formula & space group & system & method & remark & result \\
\hline
CH$_{3}$F precursor or reactant on an unpassivated cubic TaN (100) surface, distorted & - & coverage 0.65 per nm², reacted: split into CH3 (on Ta) and F (on Ta), 1 C-F bond opened & RPBE & the same calculation in r2SCAN+rVV10 missed its lab check; the thin slab distorts; the surface is metastable, as it has a lower form; other products may be lower & adsorption energy of the reacted state relative to the gas-phase molecule (negative if exothermic) -2.85 eV \\
interstitial O in a stack of orthorhombic Hf0.5Zr0.5O2 between TiN(111) electrodes with 5.6 more O per nm² & - & distance to the outermost electrode plane 1.2 Å, interface 1, sheet density 6.3×10¹³ cm⁻² & HSE06 & one site in one model; the defect moves or rebonds away from this site; run without spin; not checked against measurements & E^f at E$_{F}$ of the metal electrode, vs. O$_{2}$ molecules -4.39 eV \\
amorphous InGaZnO4 (cooled at 3 K/ps) & - & Zn atom (bonded to 4 O; to 5 O without the defect; 2.53 Å from the defect) at an O vacancy (charge +2; the missing O was bonded to 1 In, 1 Ga and 2 Zn; nearest metals Ga at 1.9 Å, In at 2.1 Å, Zn at 2.5 Å, Zn at 2.5 Å and In at 3.7 Å) & LAK on r²SCAN geometries & such values missed their lab check; a learned potential made the glass & QCC C_Q for Zn-67 16.5 MHz \\
silicon & Fd$\bar{3}$m, #227 & interstitial sulfur atom at the Frank partial dislocation bounding an extrinsic stacking fault, Burgers vector 1/3⟨111⟩, line along ⟨110⟩, fault plane (111), core structure: 5/7 ring, with every atom fourfold, one defect per 15.4 Å of line & HSE06 on r²SCAN geometries & the same calculation in r2SCAN missed its lab check & binding energy to the dislocation (positive = attractive) at a Fermi level 0.19 eV above the VBM 2.22 eV; binding energy to the dislocation (positive = attractive) at a Fermi level 0.8 eV above the VBM 2.22 eV \\